DFT results

PBEsol gives In3NSb2 (I-4m2, tetragonal) an average DOS within approximately ±0.2 eV of the Fermi level of 0.327 states/eV per atom.
LDA gives Hf4O (Pm-3m) an average DOS within approximately ±0.2 eV of the Fermi level of 0.668 states/eV per atom.
OFR2 predicts that C15 Cr2Ti (+3% equibiaxial strain in (001), other strain components zero) has an average DOS within approximately ±0.2 eV of the Fermi level of 0.552 states/eV per atom, an E(ε) − E(0) of 31.59 meV/atom and an average in-plane normal stress (+ tensile, − compressive) of 12.52 GPa.
WC predicts that Ag5Pt (P-62m, hexagonal) has an average DOS within approximately ±0.2 eV of the Fermi level of 0.322 states/eV per atom.
rev-vdW-DF2 predicts that Ru4NiPdAl4 (Amm2) (-0.5% uniaxial strain along [001]) has an average DOS within approximately ±0.2 eV of the Fermi level of 1.068 states/eV per atom.
PBEsol predicts that ZnNi2IrB (P4/mmm, tetragonal) has an average DOS within approximately ±0.2 eV of the Fermi level of 0.253 states/eV per atom, a G_VRH of 90.23 GPa, an isotropic Young's modulus in the Voigt–Reuss–Hill (VRH) scheme of 237.4 GPa, an elastic constant C11 of 394.9 GPa, an elastic constant C12 of 108.2 GPa and an elastic constant C13 of 103.4 GPa.
HSE06 predicts that IrRuMnNb (F-43m, cubic) (ε_biax = +0.5% in the (111) plane) has an average DOS within approximately ±0.2 eV of the Fermi level of 0.118 states/eV per atom, a spin polarization P close to the Fermi level of -10.66 %, a maximum site-projected spin moment of 4.289 Bohr magnetons, an E(ε) − E(0) of 1.077 meV/atom and an average in-plane normal stress (+ tensile, − compressive) of 2.297 GPa.
rSCAN predicts that HP-SnPdLa (+4.5% axial strain in the [11-20] direction) has an average DOS within approximately ±0.2 eV of the Fermi level of 0.274 states/eV per atom.
r2SCAN+rVV10 gives Sc3GaO (Pm-3m) (on the lattice of Sc3FeO) an average DOS within approximately ±0.2 eV of the Fermi level of 0.592 states/eV per atom.
MS1 predicts that Ga5FeSc (P4/mmm, tetragonal) has an average DOS within approximately ±0.2 eV of the Fermi level of 0.451 states/eV per atom.
LDA gives Zn2AuRu (P4/mmm, tetragonal) an average DOS within approximately ±0.2 eV of the Fermi level of 0.395 states/eV per atom and an average Fermi velocity of 5.157 10⁵ m/s.
LDA predicts that PbSi3C3Sn (Pm) (-2% biaxial strain in the (001) plane) has an average DOS within approximately ±0.2 eV of the Fermi level of 0.264 states/eV per atom, an E(ε) − E(0) of 8.992 meV/atom and an average in-plane normal stress (+ tensile, − compressive) of -5.044 GPa.
PBEsol predicts that IrB (I41md, tetragonal) has an average DOS within approximately ±0.2 eV of the Fermi level of 0.381 states/eV per atom, an average Fermi velocity of 3.439 10⁵ m/s, a Drude plasma energy ħω_p averaged over directions of 3.773 eV, a Drude plasma frequency for light polarized along c of 4.656 eV, a bulk resistivity × MFP, directional mean of 16.27 10⁻¹⁶ Ω m² and a basal-plane ρλ of 19.25 10⁻¹⁶ Ω m².
LDA predicts that Zr3Mg (P63/mmc, hexagonal) (remark: doubtful: the average over energy may be far from the value at the Fermi level itself, and can even change the other way) has an average DOS within approximately ±0.2 eV of the Fermi level of 1.163 states/eV per atom.
AM05 gives Pt2Mn3 (P4/mmm, tetragonal) (+1% axial strain in the [100] direction) (remark: not the ground state; doubtful) an average DOS within approximately ±0.2 eV of the Fermi level of 0.795 states/eV per atom, a spin polarization P close to the Fermi level of 11.38 % and a maximum site-projected spin moment of 3.649 Bohr magnetons.
r2SCAN gives TiNiP (P63/mmc) an average DOS within approximately ±0.2 eV of the Fermi level of 0.637 states/eV per atom, a Drude plasma energy ħω_p averaged over directions of 3.705 eV, a basal-plane Drude plasma energy ħω_p of 3.424 eV, a Drude plasma frequency for light polarized along c of 4.211 eV, a bulk resistivity × MFP, directional mean of 11.92 10⁻¹⁶ Ω m² and a basal-plane ρλ of 13.43 10⁻¹⁶ Ω m².
optB88-vdW predicts that Zn2RuSc (I4/mmm, tetragonal) has an average DOS within approximately ±0.2 eV of the Fermi level of 0.372 states/eV per atom and an average Fermi velocity of 5.960 10⁵ m/s.
HSE12s predicts that InBSb2 (P-4m2, tetragonal) (-2% axial strain in the [100] direction) has an average DOS within approximately ±0.2 eV of the Fermi level of 0.044 states/eV per atom, an E(ε) − E(0) of 3.286 meV/atom and a uniaxial stress (+ tensile, − compressive) of -2.065 GPa.
MS-PBEl gives Ru2CaSb2 (I4/mmm, tetragonal) an average DOS within approximately ±0.2 eV of the Fermi level of 0.338 states/eV per atom.
WC gives AuCuY2 (Fm-3m, cubic) an average DOS within approximately ±0.2 eV of the Fermi level of 0.559 states/eV per atom and an average Fermi velocity of 4.393 10⁵ m/s.
r2SCAN predicts that CuRhZrSc (F-43m, cubic) (ε_biax = +1.5% in the (001) plane) has an average DOS within approximately ±0.2 eV of the Fermi level of 0.700 states/eV per atom, an average Fermi velocity of 4.137 10⁵ m/s, an E(ε) − E(0) of 3.866 meV/atom and an average in-plane normal stress (+ tensile, − compressive) of 2.365 GPa.
LDA gives SrNiMnZn (R3m) an average DOS within approximately ±0.2 eV of the Fermi level of 0.972 states/eV per atom, an average Fermi velocity of 2.321 10⁵ m/s, a spin polarization P close to the Fermi level of -42.75 % and a maximum site-projected spin moment of 2.787 Bohr magnetons.
LAK predicts that Pb2CuAuO4 (P4/mmm) has an average DOS within approximately ±0.2 eV of the Fermi level of 0.409 states/eV per atom.
r2SCAN+rVV10 gives Ni2NbTi3 (Fmm2, orthorhombic) an average DOS within approximately ±0.2 eV of the Fermi level of 1.059 states/eV per atom.